BaNiCr3O8 [R-3m]; r²SCAN; net spin moment 0.61 μB per atom
Cr3Li2O8Te [R-3m], (10-10) biaxial strain, ε = +2.25%; mBJ; net spin moment 0.57 μB per atom
Co3PtSi4 [Amm2]; r²SCAN; net spin moment 0.24 μB per atom
BiO5SnV [P-1]; r²SCAN; net spin moment 0.00 μB per atom
Cr4O11Ru2 [C2/m]; r²SCAN; net spin moment 0.59 μB per atom
Co6TaW [P-6m2], moments aligned ferromagnetically; GGA-PBEsol; net spin moment 0.00 μB per atom
AgFeF4 [Cmmm], -1.5% uniaxial strain along [100]; HSE03; net spin moment 0.00 μB per atom
CaCoO3 [Pm-3m]; PBE+U (remark: doubtful); net spin moment 0.52 μB per atom
BCrO4Sr [Ccc2]; PBE+U; net spin moment 0.43 μB per atom
AlCoFeNi [P4mm]; LDA; net spin moment 1.14 μB per atom
Ni2Pd [Immm], antiferromagnetic order between adjacent (010) planes; GGA-PBEsol; net spin moment 0.00 μB per atom
Co5Ir2Ni [C2/m]; LDA; net spin moment 0.96 μB per atom
RuNi [Cmmm]; WC; net spin moment 0.00 μB per atom
Mn4TiVO8 [P1]; r²SCAN; net spin moment 0.07 μB per atom
BaMn2O7Sr2 [I4/mmm]; r²SCAN; net spin moment 0.51 μB per atom
NbO4Ti [P-4m2]; GGA-PBEsol; net spin moment 0.15 μB per atom
AlBi2FeO6 [R3], (0001) biaxial strain, ε = +1.5%; SCAN; net spin moment 0.50 μB per atom
ordered VW0.5Mo0.5S4 [P-6m2], ε_biax = +1.5% in the (0001) plane, all other strains zero; LDA; net spin moment 0.00 μB per atom
O4SrVZn [I4mm]; GGA-PBE; net spin moment 0.11 μB per atom
SbVTe4, sheet, -1.5% uniaxial strain in its plane, at right angles to a shortest lattice vector; GGA-PBEsol; net spin moment 0.16 μB per atom
ordered MgMnAs0.5P0.5 [Pnma]; GGA-PBE; net spin moment 0.00 μB per atom
FeNiPt2 [P-6m2]; revPBE; net spin moment 1.05 μB per atom
CoCu2F7Li [C2/c]; PBE+U; net spin moment 0.46 μB per atom
HfTiV2O8 [Imm2], +1.6% biaxial strain in the (001) plane; PBE+rVV10L; net spin moment 0.17 μB per atom